Task: estimate the HSE06 ΔSCF on r2SCAN+rVV10 geometries result for a Cl atom (in Cl3Hf; bonded to Hf; Cl-Hf 2.38 Å; one of 2 alike) of the adsorbed product of the step S-H* + HfCl4 → S-HfCl3* + HCl on germanium (100) surface (2×1) whose dimers each carry one hydrogen atom and one SH group, with all the groups on the same side of the row (coverage 0.78 per nm²) (remark: its lab check passed, but had no case like this; the product may have lower forms).
Answer: BE(Cl 2p3/2) relative to E_vac of the surface prior to adsorption (single-line experimental calibration) 203.59 eV

Q: What does r2SCAN ΔSCF on r2SCAN+rVV10 geometries give for a Cl atom (bonded to Si, and to Al of the surface) of intact adsorbed SiHCl3 on bare AlN(10-10) (coverage 1.08 per nm²) (remark: its lab check passed, but had no case like this; partly dissociated, with a bond stretched by over 18%; at best metastable, as a reacted form is lower)?
A: The BE(Cl 2p3/2) relative to E_vac of the surface prior to adsorption (single-line experimental calibration) is 204.25 eV.